Compound	Space group	Method	Mean atomic volume [Å^3/atom]
HfMo2O5	C2/m	r²SCAN	12.7